When an H atom (neighbours Zn at 1.62 Å (which has 3 O), In at 1.84 Å (4 O); nearest O at 2.44 and 2.70 Å) at an O vacancy with one H 2.9 Å away (charge 0; as H on metal; the missing O was bonded to 3 In; the metals nearest to the vacant site are In at 2.1 Å, In at 2.5 Å, In at 2.6 Å, Ga at 2.7 Å and Ga at 3.1 Å) in amorphous In-Ga-Zn-O (In:Ga:Zn = 2:1:3) is calculated with LAK on r2SCAN geometries (remark: a learned potential made the glass; the structure isn't a minimum in HSE06; it may ionize in a larger cell; this form is never the stable one in HSE06), the s-orbital spin population in the atom's PAW sphere is 0.008 electrons.
We ran HSE06 on r2SCAN geometries on an O atom (neighbours Ga at 1.80 Å (which has 3 O), Ga at 1.84 Å (4 O), Zn at 2.00 Å (4 O); 2.81 Å from the defect) at an O vacancy (charge +1; the missing O was bonded to 2 Ga and 1 Zn; nearest metals Ga at 1.7 Å, Ga at 1.7 Å, Zn at 2.1 Å, Zn at 3.6 Å and Zn at 3.8 Å) in amorphous oxide of Ga and Zn in the atomic ratio 2:1 (remark: a learned potential made the glass; this form is never the stable one in HSE06) and found that its s-orbital spin population in the atom's PAW sphere is 0.004 electrons and its p-projected spin density integrated over the atomic PAW sphere is 0.044 electrons.
When an O atom (neighbours Ga at 1.90 Å (which has 4 O), Zn at 2.04 Å (4 O), Ga at 2.08 Å (5 O), Zn at 2.09 Å (3 O); 2.98 Å from the defect) at an O vacancy holding one H (charge 0; as H on metal; the missing O was bonded to 4 Zn; nearest metals Zn at 1.5 Å, Zn at 1.6 Å, Zn at 1.8 Å, Zn at 2.4 Å and Zn at 3.5 Å) in amorphous oxide of Ga and Zn in the atomic ratio 1:2 is calculated with r2SCAN (remark: a learned potential made the glass; this form is never the stable one in HSE06), the s-orbital spin population in the atom's PAW sphere is 0.006 electrons and the p-projected spin density integrated over the atomic PAW sphere is 0.046 electrons.
When an O atom (neighbours Zn at 1.97 Å (which has 4 O), In at 2.09 Å (5 O), In at 2.09 Å (3 O); 3.5 Å from the defect) at an O vacancy with one H 4.2 Å away (charge 0; as H on metal; the missing O was bonded to 1 In and 2 Ga; the metals nearest to the vacant site are In at 1.9 Å, Zn at 2.0 Å, In at 2.4 Å, In at 2.5 Å and Ga at 3.4 Å) in amorphous In-Ga-Zn-O (In:Ga:Zn = 4:1:1) is calculated with r2SCAN (remark: a learned potential made the glass; the structure isn't a minimum in HSE06; this form is never the stable one in HSE06), the s-orbital spin population in the atom's PAW sphere is 0.004 electrons and the p-projected spin density integrated over the atomic PAW sphere is 0.063 electrons.
When a Zn atom (neighbours O at 1.92, 2.02 and 2.14 Å; H at 1.60 Å; nearest metal Zn at 2.99 Å; 1.6 Å from the defect) at an O vacancy holding one H (charge 0; as H on metal; the missing O was bonded to 1 Ga and 2 Zn; nearest metals Zn at 1.7 Å, Ga at 1.8 Å, Zn at 2.1 Å, Zn at 3.1 Å and Zn at 3.2 Å) in amorphous In-Ga-Zn-O (In:Ga:Zn = 1:1:4) is calculated with LAK on r2SCAN geometries (remark: a learned potential made the glass; it may ionize in a larger cell; this form is never the stable one in HSE06), the s-orbital spin population in the atom's PAW sphere is 0.009 electrons, the p-projected spin density integrated over the atomic PAW sphere is 0.014 electrons and the l = 2 spin population in the atom's PAW augmentation sphere is 0.008 electrons.
We ran LAK on r2SCAN geometries on an O atom (neighbours Zn at 2.00 Å (which has 4 O), In at 2.12 Å (6 O), In at 2.13 Å (3 O), In at 2.25 Å (6 O); 3.93 Å from the defect) at an O vacancy holding one H (charge 0; as H on metal; the missing O was bonded to 2 In and 1 Zn; nearest metals Zn at 1.9 Å, In at 2.1 Å, In at 2.9 Å, In at 3.2 Å and In at 3.4 Å) in amorphous In-Zn oxide (In:Zn = 1:1) (remark: a learned potential made the glass; it may ionize in a larger cell; this form is never the stable one in HSE06) and found that its s-orbital spin population in the atom's PAW sphere is 0.005 electrons and its p-projected spin density integrated over the atomic PAW sphere is 0.046 electrons.
We ran r2SCAN on an O atom (neighbours Ga at 1.90 Å (which has 4 O), Ga at 1.96 Å (4 O), Zn at 1.99 Å (3 O), Zn at 2.19 Å (4 O); 2.9 Å from the defect) at an O vacancy with one H 2.5 Å away (charge 0; as H on metal; the missing O was bonded to 1 Ga and 2 Zn; the metals nearest to the vacant site are Ga at 1.6 Å, Zn at 1.7 Å, Zn at 2.3 Å, Ga at 3.2 Å and Ga at 3.4 Å) in amorphous Ga-Zn oxide (Ga:Zn = 1:1) (remark: a learned potential made the glass; this form is never the stable one in HSE06) and found that its s-orbital spin population in the atom's PAW sphere is 0.004 electrons and its p-projected spin density integrated over the atomic PAW sphere is 0.043 electrons.
When an In atom (neighbours O at 2.01, 2.06 and 2.08 Å; nearest metal In at 2.99 Å; 2.94 Å from the defect) with the most spin in its sphere at an O vacancy holding one H (charge 0; as H on metal; the missing O was bonded to 3 In; nearest metals In at 2.1 Å, In at 2.2 Å, In at 2.8 Å, In at 2.9 Å and In at 3.5 Å) in amorphous oxide of In and Zn in the atomic ratio 2:1 is calculated with HSE06 on r2SCAN geometries (remark: a learned potential made the glass; the structure isn't a minimum in HSE06; this form is never the stable one in HSE06), the s-orbital spin population in the atom's PAW sphere is 0.070 electrons, the p-projected spin density integrated over the atomic PAW sphere is 0.072 electrons and the l = 2 spin population in the atom's PAW augmentation sphere is 0.011 electrons.